Simulation summary

MACE-MPA-0 (machine-learned potential) run on Ag₂HgGeS₂Te₂ (space group C2, #5), -3% uniaxial strain along [010] finished: energy relative to the unstrained cell = 1.367 meV/atom, uniaxial stress, positive in tension = -0.507 GPa
GFN1-xTB (tight binding) run on open-framework Si (Si24) (space group Cmcm), -0.8% uniaxial strain along [010] finished: lowest optical phonon at the zone centre (negative if imaginary) = 46.44 cm⁻¹
rVV10 run on AlGa₃Se₂S₂ (space group Pm, #6) finished: bulk modulus = 33 GPa
hybrid DFT (HSE06) run on NaLi₂MoF₆ (space group R-3, #148), +1.5% uniaxial strain along [0001] finished: net magnetic moment = 0.30 μB per atom
DFT-PBEsol run on In₂S₂Se (space group Cc, #9) finished: bulk modulus = 22 GPa
hybrid DFT (HSE06) run on GaAlAsSb (space group Pmc21) finished: formation energy = -0.37 eV per atom
hybrid DFT (HSE06) run on LuCoSi (space group P4/nmm, #129) finished: calculated band gap = 0.00 eV
DFT-PBEsol run on HfZr2Ni (space group P4/mmm) finished: density of states within about 0.2 eV of the Fermi level = 0.850 states/eV per atom, mean Fermi velocity = 3.266 10⁵ m/s, shear modulus (Hill average) = 50.75 GPa, Young's modulus (Hill average) = 134.0 GPa, elastic constant C11 = 208.3 GPa, elastic constant C12 = 75.53 GPa